The neutral Se vacancy (site 2 of 3) in trigonal Pt5S2Se3Te5 (P3m1, No. 156) (60-atom host supercell) was studied in r2SCAN+SOC, where its density of states N(E) averaged over approximately EF ± 0.4 eV equals 0.306 states/eV per atom.
Within DFT (PBEsol), the (110) surface plane of tetragonal Fe5Co4Ni (P4/m, No. 83) (film thickness 8.8 Å) is found to have an E_vac − EF of 4.33 eV.